Computed values

According to HSE06 on r²SCAN geometries, an In atom (bonded to 5 O; to 6 O without the defect; 2.68 Å from the defect) at an O vacancy (charge +2; the missing O was bonded to 4 In; nearest metals In at 2.1 Å, In at 2.3 Å, In at 2.6 Å, In at 2.7 Å and In at 3.3 Å) in amorphous In2O3 (remark: such values missed their lab check, which had only other elements; a learned potential made the glass) has a C_Q(¹¹⁵In) of 225 MHz.
According to r²SCAN, an In atom (bonded to 6 O at 2.13 to 2.27 Å) in amorphous ternary oxide containing indium and zinc in a mole ratio of 2 to 1 (non-defective cell, melt-quench realization 6) (remark: such values missed their lab check, which had only other elements; a learned potential made the glass) has a C_Q(¹¹⁵In) of 123 MHz and an asymmetry ηQ of the quadrupole coupling tensor of 0.65.
According to HSE06 on r²SCAN geometries, an In atom (bonded to 6 O; 3.96 Å from the defect) at interstitial H (charge -1; as H on metal; nearest metals In at 1.8 Å, Zn at 2.2 Å, In at 2.8 Å, In at 3.2 Å and In at 3.2 Å) in amorphous In-Ga-Zn oxide (In:Ga:Zn = 10:1:1) (remark: such values missed their lab check, which had only other elements; a learned potential made the glass; usually not the lowest form at this charge; includes a lasting rearrangement of the glass) has a C_Q(¹¹⁵In) of 282 MHz.
According to LAK on r²SCAN geometries, an In atom (bonded to 5 O and 1 H; to 6 O without the defect; 2.30 Å from the defect) at an O vacancy holding one H (charge +1; as H on metal; the missing O was bonded to 4 In; nearest metals In at 2.0 Å, In at 2.2 Å, In at 2.3 Å, In at 2.6 Å and In at 3.6 Å) in amorphous In-Ga oxide (In:Ga = 2:1) (remark: such values missed their lab check, which had only other elements; a learned potential made the glass) has a C_Q(¹¹⁵In) of 156 MHz.
According to LAK on r²SCAN geometries, an In atom (bonded to 6 O; 3.97 Å from the defect) at an O vacancy (charge 0; the missing O was bonded to 1 In and 2 Ga; nearest metals In at 1.5 Å, Ga at 1.6 Å, Ga at 2.4 Å, Zn at 2.7 Å and In at 3.4 Å) in amorphous multicomponent oxide with In, Ga and Zn cations in a mole ratio of 3:1:1 (remark: such values missed their lab check, which had only other elements; a learned potential made the glass) has a C_Q(¹¹⁵In) of 98 MHz.
According to r²SCAN, an In atom (bonded to 5 O; 3.27 Å from the defect) at interstitial H (charge -1; as H on metal; nearest metals In at 1.9 Å, In at 1.9 Å, In at 3.1 Å, In at 3.3 Å and Zn at 3.4 Å) in amorphous In-Zn oxide (In:Zn = 5:1) (remark: such values missed their lab check, which had only other elements; a learned potential made the glass; usually not the lowest form at this charge) has a C_Q(¹¹⁵In) of 196 MHz and an asymmetry ηQ of the quadrupole coupling tensor of 0.87.
At the HSE06 on r²SCAN geometries level, an In atom (bonded to 5 O at 2.08 to 2.20 Å) in amorphous multicomponent oxide with In, Ga and Zn cations in a mole ratio of 3:2:1 (non-defective cell, melt-quench realization 4) (remark: such values missed their lab check, which had only other elements; a learned potential made the glass) shows a C_Q(¹¹⁵In) of 164 MHz.
At the LAK on r²SCAN geometries level, an In atom (bonded to 6 O; to 5 O without the defect; 3.86 Å from the defect) at interstitial H (charge -1; as a hydroxyl; nearest metals Zn at 2.5 Å, Zn at 2.5 Å, In at 2.7 Å, In at 2.9 Å and Zn at 3.0 Å) in amorphous ternary oxide containing indium and zinc in a mole ratio of 1 to 2 (remark: such values missed their lab check, which had only other elements; a learned potential made the glass; it may ionize in a larger cell; metals trap two of the electrons, and in HSE06 such forms are almost never as stable as charge +1; includes a lasting rearrangement of the glass) shows a C_Q(¹¹⁵In) of 91 MHz.
According to HSE06 on r²SCAN geometries, an In atom (bonded to 4 O; to 5 O without the defect; 3.06 Å from the defect) at an O vacancy holding two H (charge +2; as one H on metal and a hydroxyl; the missing O was bonded to 4 In; nearest metals In at 2.2 Å, In at 2.2 Å, In at 2.5 Å, Zn at 3.0 Å and In at 3.1 Å) in amorphous In-Ga-Zn oxide (In:Ga:Zn = 2:1:3) (remark: such values missed their lab check, which had only other elements; a learned potential made the glass; includes a lasting rearrangement of the glass) has a C_Q(¹¹⁵In) of 366 MHz.
According to LAK on r²SCAN geometries, an In atom (bonded to 6 O; 3.57 Å from the defect) at an O vacancy (charge 0; the missing O was bonded to 2 In and 2 Zn; nearest metals In at 1.4 Å, Zn at 1.7 Å, In at 2.6 Å, Zn at 2.7 Å and Zn at 3.0 Å) in amorphous ternary oxide containing indium and zinc in a mole ratio of 1 to 1 (remark: such values missed their lab check, which had only other elements; a learned potential made the glass; it may ionize in a larger cell) has a C_Q(¹¹⁵In) of -179 MHz.